Calculated properties

We ran r2SCAN+rVV10 on tetragonal As4Cd2GeSi (I-4) (temperature: 300, grain: 50) and found that its r²SCAN+vdW ratio κ_ph(50 nm grains)/κ_ph(bulk) at 300 K is 32 %.